Relaxed structures from a DFT study of a Ge dangling bond (backed by two Si and one Ge) near the interface of SiO2 on relaxed Si0.25Ge0.75(001)

They can include metastable forms and reference structures, such as a clean host or a free molecule. Learned potentials proposed many of the starting structures, and made any amorphous part.

A reaction's end (Ge70H4O72Si66), relaxed in r2SCAN:
212
Lattice="11.2212 0 0 0 11.2212 0 0.0683 0.5976 30.4881" pbc="T T T"
O 10.577 5.567 0.105
O 11.143 0.321 0.352
O 3.579 11.127 0.442
Ge 6.68 1.178 0.499
Ge 1.676 7.428 0.479
O 5.378 9.302 0.46
Si 4.8 4.821 0.709
Si 6.685 6.384 0.72
Si 0.978 1.49 0.81
Si 10.089 10.378 0.826
Si 9.638 4.496 0.89
Si 5.89 8.373 1.714
Si 2.768 0.38 1.819
Ge 5.676 2.94 1.926
Ge 2.912 5.819 1.865
Ge 8.349 0.192 2.03
Ge 0.106 8.649 1.957
Ge 11.056 3.04 2.104
Ge 8.314 5.754 2.32
Ge 4.18 1.608 3.326
Ge 1.462 4.412 3.326
Ge 4.304 7.267 3.281
Ge 7.053 9.824 3.32
Ge 1.587 10.029 3.313
Ge 9.867 7.276 3.415
Ge 9.716 1.6 3.515
Ge 7.017 4.196 3.587
Ge 0.042 0.14 4.744
Si 2.921 8.626 4.741
Ge 5.593 11.311 4.686
Si 2.833 3.011 4.751
Ge 5.573 5.749 4.788
Ge 0.036 5.79 4.771
Si 8.484 8.616 4.82
Si 8.443 2.944 4.986
Ge 1.442 1.601 6.128
Ge 1.479 7.226 6.12
Ge 7.068 7.172 6.138
Ge 7.002 1.491 6.187
Si 4.18 4.367 6.171
Si 9.866 4.388 6.197
Si 4.236 9.977 6.152
Si 9.861 9.984 6.168
Ge 2.851 0.162 7.54
Ge 5.64 8.598 7.534
Ge 0.035 2.992 7.562
Ge 5.592 2.962 7.55
Ge 2.826 5.777 7.561
Ge 8.463 5.768 7.574
Ge 0.033 8.597 7.555
Ge 8.468 11.348 7.579
Ge 4.207 1.581 9.009
Ge 9.845 1.587 8.983
Ge 7.053 4.336 8.98
Ge 1.443 4.364 9.002
Ge 4.234 7.201 8.971
Ge 9.835 7.199 9
Ge 1.458 9.977 8.992
Ge 7.056 9.955 8.997
Si 2.848 2.999 10.398
Si 8.469 2.972 10.38
Ge 11.217 5.741 10.399
Ge 5.617 5.756 10.375
Si 2.867 8.592 10.383
Si 8.437 8.588 10.39
Ge 0.028 11.386 10.397
Ge 5.64 11.38 10.402
Ge 1.46 7.161 11.74
Si 9.805 9.981 11.718
Ge 1.468 1.608 11.792
Ge 7.082 1.602 11.79
Si 9.819 4.331 11.775
Si 4.219 4.368 11.766
Ge 7.038 7.178 11.773
Si 4.243 9.965 11.759
Ge 11.204 8.582 13.043
Ge 11.219 2.982 13.205
Ge 5.668 3.065 13.167
Ge 2.825 5.718 13.195
Ge 8.432 5.722 13.156
Ge 5.59 8.568 13.19
Ge 2.917 11.395 13.155
Ge 8.481 11.363 13.18
Ge 1.393 9.97 14.416
Ge 9.861 7.146 14.498
Ge 4.348 1.617 14.585
Ge 9.815 1.6 14.644
Ge 4.142 7.177 14.635
Ge 7.087 9.916 14.584
Ge 1.453 4.297 14.697
Ge 7.018 4.452 14.707
Si 8.517 8.517 15.931
Si 2.664 8.595 15.907
Si 8.461 3.04 16.038
Ge 0.077 11.354 15.95
Ge 5.762 11.368 16.005
Si 2.882 2.869 16.064
Ge 0.103 5.881 16.064
Ge 5.568 5.915 16.145
H 9.767 5.3 16.612
Ge 3.767 10.37 17.031
Si 2.031 0.858 17.131
Si 10.303 9.523 17.113
Si 7.224 1.56 17.347
Si 0.84 7.872 17.282
Si 4.269 4.301 17.397
Si 7.078 7.358 17.436
Ge 10.131 3.931 17.65
O 8.427 0.912 18.3
O 7.736 6.227 18.387
O 3.315 5.091 18.523
O 6.525 8.533 18.462
H 3.968 9.994 18.496
Si 5.549 2.663 18.552
O 9.891 9.943 18.654
O 1.858 0.798 18.792
O 1.036 7.71 18.919
O 4.366 1.593 18.962
Si 8.905 5.432 19.185
Si 9.012 11.087 19.388
Si 2.936 1.58 19.719
O 0.924 5.232 19.705
O 9.952 6.582 19.713
Si 2.407 4.624 19.786
O 2.294 3.04 19.85
O 6.2 3.163 19.949
Si 0.318 6.706 19.978
Si 6.672 9.147 19.957
O 7.712 10.379 20.051
O 9.978 0.619 20.471
O 8.176 4.797 20.508
O 5.221 9.672 20.49
Si 6.728 4.261 20.994
O 7.171 8.001 21.007
O 5.614 5.436 21.05
O 3.202 0.987 21.182
O 3.022 5.092 21.194
O 3.97 7.498 21.273
O 0.625 7.188 21.485
Si 4.252 5.97 21.72
Si 4.43 8.978 21.734
Si 10.57 11.467 21.945
O 3.141 9.821 22.201
O 10.055 9.955 22.168
O 0.961 11.446 22.182
O 6.867 3.505 22.403
Si 2.57 11.336 22.375
Si 6.952 7.98 22.615
O 5.548 8.766 22.918
O 9.926 1.248 23.03
Si 0.506 6.925 23.071
O 6.919 6.465 23.164
O 4.255 5.836 23.333
O 11.021 5.508 23.388
O 8.159 8.669 23.391
Si 9.672 9.156 23.507
O 3.105 0.643 23.809
O 1.95 6.999 23.776
O 10.776 8.026 23.754
Si 6.582 3.052 23.92
O 5.195 2.243 24.063
O 9.837 3.477 24.342
O 7.723 1.994 24.354
Si 9.336 1.965 24.351
Si 3.218 6.309 24.487
Si 10.14 5.009 24.649
Si 7.185 5.924 24.673
O 6.593 4.416 24.816
O 9.663 10.108 24.776
Si 4.086 1.387 24.867
O 8.786 5.865 24.864
O 2.791 5.015 25.34
O 3.924 7.394 25.45
O 9.832 1.248 25.718
O 3.184 2.439 25.69
O 6.521 6.992 25.71
O 4.767 11.589 25.945
O 10.991 5.134 26.01
Si 10.233 10.93 26.002
O 0.626 10.786 26.113
Si 3.217 3.88 26.398
Si 5.188 7.598 26.441
O 5.228 9.165 26.867
O 4.658 4.197 27.054
Si 4.518 10.592 27.213
O 9.587 10.312 27.354
O 2.911 10.439 27.375
Si 1.43 11.034 27.504
O 2.191 3.854 27.621
Si 10.741 5.083 27.597
O 1.332 1.386 27.816
O 5.004 6.717 27.79
O 9.236 5.591 27.942
O 10.949 3.566 28.17
Si 5.24 5.164 28.205
O 6.805 4.767 28.323
O 0.588 6.106 28.274
Si 1.187 2.876 28.396
Si 10.302 9.761 28.695
O 0.642 10.233 28.673
O 5.048 11.175 28.65
O 10.34 8.162 28.87
Si 8.075 5.439 29.053
Si 0.181 7.089 29.501
O 4.524 4.959 29.642
H 7.438 2.326 29.745
O 7.539 6.839 29.725
O 9.494 10.397 29.936
O 1.582 2.846 29.956
O 8.669 4.483 30.242
Si 5.105 11.345 30.287
H 2.748 9.049 30.44

A reaction's end (Ge70H4O72Si66), relaxed in r2SCAN:
212
Lattice="11.2212 0 0 0 11.2212 0 0.0683 0.5976 30.4881" pbc="T T T"
O 10.589 5.551 0.084
O 11.144 0.319 0.353
O 3.576 11.13 0.442
Ge 6.681 1.174 0.502
Ge 1.676 7.423 0.47
O 5.373 9.301 0.464
Si 4.803 4.814 0.714
Si 6.685 6.38 0.717
Si 0.973 1.489 0.822
Si 10.088 10.376 0.826
Si 9.645 4.493 0.881
Si 5.891 8.37 1.715
Si 2.768 0.38 1.823
Ge 5.682 2.937 1.931
Ge 2.913 5.816 1.861
Ge 8.351 0.19 2.033
Ge 0.109 8.646 1.951
Ge 11.055 3.04 2.111
Ge 8.322 5.753 2.311
Ge 4.186 1.604 3.328
Ge 1.468 4.409 3.326
Ge 4.309 7.262 3.278
Ge 7.058 9.819 3.32
Ge 1.593 10.024 3.31
Ge 9.874 7.272 3.412
Ge 9.72 1.596 3.519
Ge 7.03 4.194 3.583
Ge 0.051 0.136 4.742
Si 2.929 8.623 4.739
Ge 5.601 11.307 4.686
Si 2.843 3.01 4.75
Ge 5.584 5.746 4.784
Ge 0.044 5.787 4.77
Si 8.493 8.613 4.818
Si 8.451 2.943 4.987
Ge 1.453 1.597 6.126
Ge 1.489 7.224 6.117
Ge 7.079 7.168 6.136
Ge 7.011 1.488 6.185
Si 4.192 4.365 6.168
Si 9.877 4.383 6.196
Si 4.245 9.973 6.151
Si 9.872 9.98 6.165
Ge 2.864 0.159 7.538
Ge 5.606 2.962 7.547
Ge 5.652 8.595 7.532
Ge 0.048 2.987 7.561
Ge 2.838 5.775 7.557
Ge 8.478 5.766 7.571
Ge 0.047 8.596 7.553
Ge 8.481 11.347 7.574
Ge 4.225 1.579 9.005
Ge 9.862 1.578 8.983
Ge 7.071 4.333 8.978
Ge 1.458 4.361 8.998
Ge 4.244 7.198 8.967
Ge 9.854 7.195 8.997
Ge 1.474 9.974 8.991
Ge 7.073 9.952 8.991
Si 2.866 2.998 10.39
Si 8.493 2.97 10.376
Ge 11.237 5.74 10.399
Ge 5.632 5.756 10.365
Si 2.881 8.589 10.382
Si 8.457 8.587 10.382
Ge 0.047 11.379 10.401
Ge 5.66 11.376 10.395
Ge 1.477 7.16 11.749
Si 9.835 9.961 11.723
Ge 1.489 1.61 11.786
Ge 7.108 1.596 11.78
Si 9.843 4.328 11.775
Si 4.238 4.368 11.755
Ge 7.054 7.181 11.757
Si 4.262 9.964 11.751
Ge 5.684 3.058 13.146
Ge 8.443 5.728 13.136
Ge 11.21 8.552 13.075
Ge 2.933 11.391 13.146
Ge 0.05 3.005 13.206
Ge 2.862 5.726 13.193
Ge 5.616 8.573 13.179
Ge 8.506 11.35 13.168
Ge 1.423 9.959 14.414
Ge 9.859 7.1 14.532
Ge 4.368 1.617 14.568
Ge 9.865 1.589 14.614
Ge 4.176 7.191 14.634
Ge 7.111 9.917 14.578
Ge 1.471 4.358 14.715
Ge 7.03 4.452 14.673
Si 8.539 8.521 15.925
Si 2.699 8.602 15.914
Si 2.909 2.882 16.038
Si 8.498 3.058 15.979
Ge 0.122 11.353 15.951
Ge 5.794 11.388 15.981
Ge 11.221 5.818 16.132
Ge 5.595 5.904 16.135
Ge 3.815 10.381 17.015
Si 2.088 0.871 17.128
Si 10.342 9.511 17.096
Si 0.868 7.835 17.244
Si 7.253 1.579 17.312
Ge 10.464 3.725 17.281
Si 4.271 4.314 17.39
Si 7.124 7.327 17.418
O 8.427 0.897 18.274
O 7.856 6.181 18.336
Si 5.616 2.736 18.541
O 3.291 5.092 18.51
O 6.543 8.453 18.481
H 4.029 10.03 18.484
O 9.917 9.938 18.636
O 1.962 0.806 18.793
H 9.558 4.417 18.85
O 1.063 7.746 18.905
O 4.451 1.721 19.116
Si 9.019 11.073 19.357
Si 8.86 5.624 19.451
O 0.863 5.267 19.647
Si 2.966 1.64 19.752
O 2.236 3.065 19.839
O 6.445 3.331 19.813
Si 2.347 4.647 19.754
O 9.966 6.734 19.818
Si 0.359 6.771 19.985
Si 6.677 9.125 19.95
O 7.722 10.351 20.017
O 9.969 0.61 20.454
O 5.227 9.66 20.471
O 8.105 5.086 20.77
Si 6.681 4.345 21.033
O 5.49 5.428 21.03
O 7.166 7.989 21.02
O 3.168 1.067 21.235
O 2.911 5.142 21.177
O 3.916 7.528 21.281
O 0.708 7.199 21.498
Si 4.152 5.993 21.718
Si 4.414 9 21.72
Si 10.544 11.46 21.932
O 3.139 9.864 22.175
O 10.006 9.955 22.161
O 0.931 11.429 22.183
O 6.736 3.486 22.382
Si 2.541 11.362 22.386
Si 6.922 7.98 22.626
O 5.525 8.783 22.908
O 9.9 1.248 23.012
Si 0.502 6.928 23.077
O 6.852 6.465 23.172
O 4.184 5.833 23.325
O 11.004 5.51 23.363
O 8.129 8.656 23.414
Si 9.642 9.154 23.504
O 10.744 8.021 23.727
O 3.058 0.636 23.84
O 1.91 7.011 23.846
Si 6.531 3.046 23.917
O 5.154 2.235 24.091
O 7.694 1.998 24.313
Si 9.306 1.966 24.33
O 9.81 3.478 24.316
Si 3.189 6.303 24.515
Si 10.12 5.008 24.625
Si 7.16 5.922 24.674
O 6.571 4.412 24.809
O 8.764 5.864 24.831
O 9.658 10.103 24.774
Si 4.049 1.373 24.893
O 2.781 4.999 25.359
O 3.922 7.379 25.465
O 9.79 1.249 25.702
O 3.156 2.422 25.727
O 6.515 6.983 25.727
O 10.968 5.13 25.988
Si 10.213 10.939 26
O 4.751 11.572 25.952
O 0.607 10.815 26.116
Si 3.209 3.87 26.421
Si 5.18 7.586 26.461
O 5.21 9.153 26.886
O 4.659 4.182 27.06
Si 4.5 10.582 27.226
O 9.571 10.317 27.352
O 2.892 10.44 27.38
Si 1.414 11.045 27.509
Si 10.73 5.09 27.579
O 2.193 3.864 27.651
O 1.322 1.394 27.834
O 4.997 6.702 27.805
O 9.226 5.594 27.927
O 10.944 3.577 28.162
Si 5.239 5.147 28.215
O 0.577 6.123 28.241
O 6.805 4.755 28.323
Si 1.177 2.885 28.411
Si 10.286 9.763 28.695
O 0.625 10.235 28.67
O 5.037 11.17 28.656
O 10.327 8.165 28.872
Si 8.073 5.435 29.049
Si 0.179 7.091 29.486
H 7.435 2.319 29.743
O 4.526 4.937 29.651
O 7.535 6.834 29.719
O 9.483 10.403 29.936
O 1.565 2.859 29.97
O 8.675 4.48 30.234
Si 5.102 11.344 30.292
H 2.749 9.043 30.428

A reaction's end (Ge70H4O72Si66), relaxed in r2SCAN:
212
Lattice="11.2212 0 0 0 11.2212 0 0.0683 0.5976 30.4881" pbc="T T T"
O 10.582 5.562 0.107
O 11.142 0.32 0.354
O 3.577 11.127 0.44
Ge 6.678 1.176 0.501
Ge 1.676 7.425 0.482
O 5.375 9.301 0.461
Si 4.799 4.82 0.713
Si 6.684 6.383 0.722
Si 0.974 1.49 0.814
Si 10.087 10.376 0.824
Si 9.64 4.494 0.892
Si 5.886 8.372 1.716
Si 2.765 0.379 1.819
Ge 5.673 2.938 1.928
Ge 2.91 5.816 1.869
Ge 8.347 0.189 2.03
Ge 0.103 8.646 1.957
Ge 11.053 3.038 2.111
Ge 8.313 5.751 2.321
Ge 4.177 1.605 3.328
Ge 1.46 4.409 3.331
Ge 4.302 7.265 3.283
Ge 7.05 9.822 3.321
Ge 1.584 10.027 3.312
Ge 9.865 7.273 3.419
Ge 9.712 1.597 3.518
Ge 7.014 4.194 3.587
Ge 0.039 0.136 4.745
Si 2.917 8.624 4.742
Ge 5.59 11.307 4.688
Si 2.83 3.007 4.755
Ge 5.57 5.746 4.789
Ge 0.033 5.786 4.777
Si 8.48 8.613 4.823
Si 8.437 2.941 4.987
Ge 1.438 1.597 6.131
Ge 1.476 7.226 6.123
Ge 7.064 7.168 6.141
Ge 6.998 1.488 6.19
Si 4.177 4.365 6.172
Si 9.86 4.382 6.2
Si 4.231 9.974 6.155
Si 9.858 9.981 6.17
Ge 2.846 0.157 7.543
Ge 5.633 8.592 7.537
Ge 0.025 2.981 7.566
Ge 5.59 2.961 7.552
Ge 2.821 5.774 7.562
Ge 8.461 5.767 7.577
Ge 0.031 8.597 7.56
Ge 8.463 11.344 7.58
Ge 4.204 1.579 9.008
Ge 9.842 1.572 8.995
Ge 7.052 4.334 8.983
Ge 1.43 4.362 8.996
Ge 4.225 7.197 8.976
Ge 9.833 7.199 9.005
Ge 7.053 9.948 8.996
Ge 1.455 9.976 9.002
Si 2.832 2.996 10.385
Si 8.471 2.97 10.381
Ge 11.215 5.742 10.403
Ge 5.614 5.754 10.376
Si 2.856 8.585 10.392
Si 8.435 8.589 10.395
Ge 0.023 11.372 10.422
Ge 5.635 11.371 10.396
Si 4.191 4.374 11.745
Ge 1.463 1.615 11.799
Ge 7.082 1.591 11.777
Si 9.82 4.33 11.778
Ge 1.449 7.158 11.76
Ge 7.036 7.18 11.773
Si 4.239 9.96 11.756
Si 9.809 9.953 11.751
Ge 5.615 3.033 13.113
Ge 11.171 8.522 13.107
Ge 2.899 11.379 13.148
Ge 0.042 3.037 13.22
Ge 2.826 5.72 13.204
Ge 8.429 5.722 13.153
Ge 5.594 8.575 13.189
Ge 8.487 11.37 13.185
Ge 1.386 9.952 14.419
Ge 4.327 1.604 14.572
Ge 9.879 1.603 14.622
Ge 6.931 4.449 14.618
Ge 9.844 7.056 14.598
Ge 4.145 7.191 14.634
Ge 7.097 9.917 14.583
Ge 1.446 4.377 14.753
Si 8.327 2.947 15.884
Si 8.516 8.521 15.939
Si 2.675 8.605 15.918
Si 2.88 2.875 16.042
Ge 0.091 11.346 15.963
Ge 5.759 11.371 15.985
Ge 5.567 5.913 16.137
Ge 11.232 5.791 16.229
H 8.967 4.185 16.637
Ge 3.778 10.381 17.03
Si 2.045 0.869 17.132
Si 10.323 9.506 17.112
Si 0.857 7.839 17.259
Si 7.201 1.539 17.361
Si 4.265 4.299 17.378
Si 7.096 7.345 17.43
Ge 10.322 3.973 17.818
O 8.417 0.887 18.28
O 7.801 6.204 18.338
O 3.294 5.085 18.494
O 6.514 8.488 18.476
H 3.998 10.023 18.496
Si 5.557 2.691 18.558
O 9.912 9.939 18.652
O 1.877 0.804 18.793
O 1.056 7.733 18.914
O 4.375 1.641 19.012
Si 8.955 5.489 19.232
Si 9.016 11.074 19.375
O 0.883 5.243 19.644
Si 2.926 1.607 19.732
O 2.253 3.057 19.842
Si 2.377 4.639 19.755
O 9.953 6.671 19.79
O 6.276 3.205 19.914
Si 0.333 6.746 19.976
Si 6.669 9.133 19.956
O 7.716 10.359 20.031
O 9.968 0.617 20.463
O 8.175 4.888 20.548
O 5.224 9.678 20.485
Si 6.736 4.302 20.994
O 5.58 5.437 21.033
O 7.16 7.995 21.017
O 3.177 1.029 21.203
O 2.978 5.132 21.158
O 3.96 7.516 21.273
O 0.7 7.169 21.486
Si 4.222 5.981 21.703
Si 4.425 8.994 21.73
Si 10.556 11.463 21.938
O 3.137 9.843 22.187
O 10.04 9.95 22.156
O 0.945 11.444 22.187
O 6.847 3.526 22.397
Si 2.555 11.35 22.38
Si 6.936 7.987 22.623
O 5.536 8.783 22.919
O 9.907 1.242 23.023
Si 0.519 6.914 23.068
O 6.889 6.472 23.172
O 4.222 5.823 23.313
O 11.037 5.492 23.378
O 8.144 8.674 23.399
Si 9.664 9.147 23.495
O 10.757 8.004 23.718
O 3.094 0.643 23.819
O 1.941 7.01 23.815
Si 6.569 3.063 23.913
O 5.186 2.247 24.059
O 7.715 2.01 24.342
Si 9.327 1.962 24.346
O 9.853 3.466 24.346
Si 3.218 6.305 24.491
Si 10.147 5.003 24.637
Si 7.184 5.926 24.673
O 6.58 4.423 24.817
O 8.787 5.854 24.835
O 9.685 10.09 24.769
Si 4.083 1.387 24.87
O 2.799 5.011 25.348
O 3.949 7.384 25.441
O 9.81 1.234 25.711
O 3.185 2.435 25.701
O 6.542 6.993 25.725
O 4.771 11.587 25.943
O 10.988 5.146 26.004
Si 10.233 10.923 25.997
O 0.626 10.799 26.113
Si 3.221 3.877 26.407
Si 5.2 7.595 26.445
O 5.228 9.163 26.87
O 4.663 4.19 27.062
Si 4.519 10.591 27.212
O 9.589 10.3 27.347
O 2.912 10.442 27.372
Si 1.431 11.038 27.505
O 2.194 3.857 27.629
Si 10.739 5.087 27.591
O 1.334 1.388 27.826
O 5.008 6.714 27.792
O 9.234 5.593 27.939
O 10.948 3.568 28.16
Si 5.243 5.162 28.21
O 6.807 4.763 28.328
O 0.587 6.107 28.271
Si 1.184 2.88 28.399
Si 10.302 9.758 28.693
O 0.642 10.231 28.67
O 5.048 11.174 28.65
O 10.34 8.16 28.877
Si 8.077 5.439 29.055
Si 0.183 7.087 29.502
O 4.523 4.958 29.646
H 7.434 2.324 29.746
O 7.539 6.838 29.727
O 9.494 10.4 29.93
O 1.571 2.855 29.961
O 8.674 4.482 30.241
Si 5.103 11.344 30.287
H 2.75 9.045 30.443

A reaction's end (Ge70H4O72Si66), relaxed in HSE06:
212
Lattice="11.2212 0 0 0 11.2212 0 0.0683 0.5976 30.4881" pbc="T T T"
O 10.568 5.575 0.122
O 11.142 0.315 0.371
Ge 6.681 1.173 0.5
Ge 1.674 7.422 0.491
O 5.379 9.298 0.466
O 3.588 11.12 0.456
Si 4.802 4.828 0.728
Si 6.686 6.382 0.743
Si 0.976 1.486 0.807
Si 10.091 10.371 0.836
Si 9.635 4.501 0.903
Si 5.886 8.373 1.723
Si 2.767 0.382 1.82
Ge 5.677 2.936 1.929
Ge 2.911 5.82 1.88
Ge 8.347 0.19 2.033
Ge 0.109 8.646 1.968
Ge 11.061 3.041 2.108
Ge 8.316 5.755 2.34
Ge 4.176 1.612 3.331
Ge 1.463 4.41 3.336
Ge 4.302 7.271 3.288
Ge 7.053 9.822 3.326
Ge 1.588 10.034 3.318
Ge 9.869 7.281 3.428
Ge 9.714 1.601 3.517
Ge 7.014 4.19 3.593
Ge 0.041 0.142 4.745
Si 2.921 8.631 4.747
Ge 5.591 11.311 4.685
Si 2.834 3.013 4.759
Ge 0.036 5.79 4.778
Ge 5.572 5.75 4.789
Si 8.483 8.619 4.83
Si 8.443 2.943 4.992
Ge 1.441 1.601 6.132
Ge 1.479 7.23 6.123
Ge 7.067 7.172 6.141
Ge 6.999 1.49 6.189
Si 4.179 4.37 6.174
Si 9.864 4.389 6.2
Si 4.235 9.981 6.156
Si 9.861 9.988 6.171
Ge 2.85 0.164 7.542
Ge 5.64 8.601 7.535
Ge 0.035 2.995 7.564
Ge 5.591 2.965 7.55
Ge 2.827 5.78 7.564
Ge 8.462 5.769 7.576
Ge 0.032 8.601 7.557
Ge 8.467 11.35 7.581
Ge 4.206 1.585 9.012
Ge 9.843 1.592 8.984
Ge 7.052 4.338 8.982
Ge 1.444 4.367 9.004
Ge 4.232 7.205 8.973
Ge 9.833 7.203 9.002
Ge 1.458 9.979 8.995
Ge 7.056 9.956 8.998
Si 2.848 3.003 10.401
Si 8.469 2.976 10.38
Ge 11.217 5.745 10.398
Ge 5.615 5.76 10.375
Si 2.867 8.596 10.384
Si 8.435 8.591 10.392
Ge 0.029 11.393 10.397
Ge 5.64 11.383 10.402
Ge 1.461 7.165 11.74
Si 9.803 9.988 11.712
Ge 1.468 1.612 11.795
Ge 7.082 1.606 11.788
Si 9.819 4.337 11.771
Si 4.219 4.373 11.766
Ge 7.035 7.182 11.774
Si 4.242 9.968 11.757
Ge 11.204 8.593 13.035
Ge 11.214 2.988 13.204
Ge 5.671 3.07 13.164
Ge 2.824 5.721 13.197
Ge 8.431 5.725 13.153
Ge 5.586 8.573 13.19
Ge 2.92 11.399 13.155
Ge 8.482 11.367 13.176
Ge 1.395 9.975 14.414
Ge 9.857 7.161 14.486
Ge 4.35 1.622 14.582
Ge 9.808 1.608 14.643
Ge 4.138 7.184 14.638
Ge 7.087 9.921 14.579
Ge 1.45 4.301 14.696
Ge 7.022 4.452 14.707
Si 8.518 8.526 15.926
Si 2.659 8.604 15.91
Ge 0.081 11.365 15.937
Si 8.465 3.046 16.046
Ge 0.108 5.909 16.035
Ge 5.763 11.375 15.999
Si 2.883 2.874 16.054
Ge 5.574 5.916 16.136
H 9.847 5.28 16.614
Ge 3.767 10.382 17.024
Si 2.035 0.87 17.12
Si 10.305 9.538 17.101
Si 7.221 1.566 17.346
Si 0.832 7.883 17.279
Si 4.271 4.3 17.381
Si 7.093 7.347 17.425
Ge 10.162 3.874 17.669
O 8.412 0.926 18.315
O 7.778 6.206 18.339
Si 5.541 2.664 18.538
O 3.324 5.089 18.506
O 6.538 8.505 18.463
H 3.97 10.003 18.489
O 9.895 9.969 18.636
O 1.855 0.817 18.777
O 4.359 1.592 18.939
O 1.012 7.707 18.914
Si 8.914 5.402 19.17
Si 9.009 11.093 19.387
Si 2.936 1.588 19.706
O 0.934 5.228 19.674
O 9.951 6.55 19.72
O 2.309 3.05 19.845
Si 2.417 4.63 19.768
O 6.17 3.17 19.939
Si 6.678 9.136 19.949
Si 0.315 6.69 19.971
O 7.717 10.365 20.037
O 9.97 0.616 20.479
O 8.157 4.782 20.482
O 5.226 9.666 20.468
Si 6.716 4.254 20.984
O 7.169 8.002 21.009
O 5.613 5.434 21.065
O 3.202 0.999 21.169
O 3.024 5.112 21.171
O 3.982 7.508 21.28
O 0.626 7.154 21.481
Si 4.249 5.978 21.719
Si 4.438 8.992 21.722
Si 10.579 11.475 21.948
O 3.152 9.838 22.183
O 10.076 9.964 22.183
O 0.969 11.461 22.172
O 6.864 3.49 22.386
Si 2.576 11.349 22.363
Si 6.949 7.999 22.614
O 5.554 8.798 22.906
O 9.94 1.252 23.037
Si 0.496 6.905 23.067
O 6.905 6.491 23.172
O 4.231 5.838 23.328
O 11.01 5.492 23.392
O 8.157 8.691 23.378
Si 9.675 9.152 23.505
O 10.758 8.004 23.733
O 3.111 0.65 23.799
O 1.93 6.987 23.791
Si 6.585 3.047 23.904
O 5.217 2.214 24.055
O 7.741 2.015 24.347
Si 9.35 1.96 24.36
O 9.881 3.459 24.385
Si 3.207 6.307 24.49
Si 10.137 5.003 24.659
Si 7.169 5.922 24.667
O 6.567 4.418 24.789
O 9.671 10.075 24.792
Si 4.096 1.38 24.861
O 8.767 5.833 24.853
O 2.803 5.014 25.351
O 3.921 7.392 25.446
O 9.815 1.219 25.722
O 3.211 2.446 25.68
O 6.513 6.981 25.714
O 4.758 11.579 25.946
O 10.974 5.174 26.021
Si 10.227 10.91 26.012
O 0.618 10.774 26.121
Si 3.226 3.877 26.404
Si 5.181 7.593 26.44
O 5.218 9.159 26.867
O 4.655 4.195 27.082
Si 4.511 10.585 27.216
O 9.584 10.3 27.365
O 2.906 10.437 27.378
Si 1.425 11.027 27.505
O 2.188 3.838 27.613
Si 10.732 5.086 27.605
O 1.325 1.379 27.807
O 4.999 6.716 27.788
O 9.23 5.588 27.963
O 10.944 3.561 28.147
Si 5.236 5.171 28.222
O 6.799 4.772 28.345
O 0.583 6.092 28.295
Si 1.177 2.867 28.383
Si 10.304 9.755 28.703
O 0.641 10.232 28.677
O 5.042 11.163 28.654
O 10.348 8.159 28.875
Si 8.07 5.441 29.074
Si 0.177 7.083 29.513
H 7.436 2.321 29.743
O 4.523 4.983 29.66
O 7.533 6.836 29.748
O 1.56 2.836 29.944
O 9.502 10.389 29.945
O 8.667 4.486 30.259
Si 5.105 11.336 30.29
H 2.747 9.036 30.439
